Calculated properties

DFT (r2SCAN) predicts that the (001) surface of HoYO2(O2) (Cm) has a surface energy σ of 1.10 J m-2.

DFT (r2SCAN) gives B6 C1 Mg3 (P6/m) a total magnetic moment per atom of 0.00 Bohr magnetons per atom.